Computed values

With DFT-HSE06, we obtain for the (001) surface plane of Ba2Si (space group Pnma, No. 62) (19.9 Å film) a computed Eg of 0.28 eV. With DFT-r2SCAN, we obtain for the (10-10) surface plane of Sc3RhIn3Sn2 (space group P-62m, No. 189) (12.7 Å film) a computed Eg of 0.00 eV. Calculations on the (11-20) surface plane of Ru2Co (space group P-6m2, No. 187) (6.6 Å film) with BLYP yield a computed Eg of 0.00 eV. With GLLB-SC, we obtain for ordered CdSe0.75S0.25 (space group P-43m, No. 215) a computed Eg of 1.63 eV. With DFT-PBEsol, we obtain for a thin (100)-oriented layer of RhCo2Pt (about 7 Å thick, with Al for the outermost Co) a computed Eg of 0.00 eV. With DFT-HSE06, we obtain for the (11-20) surface plane of InGa4P2Sb3 (space group R3m, No. 160) (8.4 Å film) a computed Eg of 1.41 eV. With HISS+SOC, we obtain for the (11-20) surface plane of MgScCu2Ga2 (space group P-3m1, No. 164) (10.6 Å film) a computed Eg of 0.00 eV. With DFT-HSE06, we obtain for the (100) surface plane of Sc2Zn (space group I4/mmm, No. 139) (9.8 Å film) a computed Eg of 0.00 eV. With DFT (LDA), we obtain for the (100) surface plane of CdZn2Te3 (space group Cmc21, No. 36) (13.1 Å film) a computed Eg of 1.51 eV. Calculations on a (100) film of TiNb2Ga2 (about 14 Å thick (on the ordered crystal's own axes), with Al for the outermost Ga) with DFT-HSE06 yield a computed Eg of 0.00 eV. With DFT-HSE06, we obtain for a (100) film of Ba2CdB2O6 (about 8 Å thick, with Pb for the outermost Ba) a computed Eg of 3.86 eV. Calculations on the (10-10) surface of Rh2Au3Zn4 (space group P-3m1) (3.7 Å film) with DFT-PBEsol yield a computed Eg of 0.00 eV. Calculations on the (010) surface plane of RbGaP (space group C2/m, No. 12) (7.9 Å film) with DFT-r2SCAN yield a computed Eg of 0.87 eV. Calculations on the (100) surface of MgLaNO (space group Pca21) (14.2 Å film) with DFT-HSE06 yield a computed Eg of 2.44 eV. With DFT-HSE06, we obtain for the (100) surface plane of Ti4Al (space group Imma, No. 74) (4.4 Å film) a computed Eg of 0.00 eV. Calculations on the (100) surface plane of Na3AuO2 (space group P42/mnm, No. 136) (4.8 Å film) with DFT-HSE06 yield a computed Eg of 2.58 eV.